We ran DFT-r2SCAN on the Na interstitial in Al2Fe3Si3 (space group P-1, triclinic) and found that its change in total magnetization of the cell upon insertion of one Na atom is 1 Bohr magnetons.